- trigonal Al2ScF9 (No. 164): r2SCAN meta-GGA EFG tensor eigenvalue V_zz for Sc -1.42 ×10²¹ V/m², (V_xx − V_yy)/V_zz at the Sc site 0.00, size of the Sc NMR quadrupolar coupling C_Q 7.57 MHz, maximum scandium nuclear quadrupole resonance (NQR) frequency 1.62 MHz, EFG tensor eigenvalue V_zz for Al 0.137 ×10²¹ V/m², (V_xx − V_yy)/V_zz at the Al site 0.00